DFT results

formula; functional; core-level shift (CLS) of O 1s [eV]; Si(2p) core-electron binding energy shift at the right atom [eV]
HO–Si(NH)(O)–O–Si–SH dimers at +0.5% strain; r2SCAN ΔSCF with a full core hole; 0.46; 1.67
H3CO–Si(μ-NH)Si–OCH3 dimer structure strained by −1%; VASP (PBE, half hole); -0.01; 1.36